tetragonal BaMgPF [P4/nmm]; r2SCAN; magnetic moment 0.00 μB/atom
rhombohedral CaMgTe₂ [R3̄m]; r2SCAN; magnetic moment 0.00 μB/atom
orthorhombic MnTi₂O₅ [Cmcm]; HSE06; magnetic moment 0.00 μB/atom
rhombohedral Ca₃ScAl₈ [R3m]; r2SCAN; magnetic moment 0.00 μB/atom